Calculated properties

* Ta4MoVC6 (space group C2/m): PET-OMAD-S (machine-learned potential) enthalpy of formation -0.51 eV atom⁻¹
* Cd5HgTe6 (space group C2): TM (remark: doubtful: it includes the strain energy of another functional's geometry) enthalpy of formation -0.28 eV atom⁻¹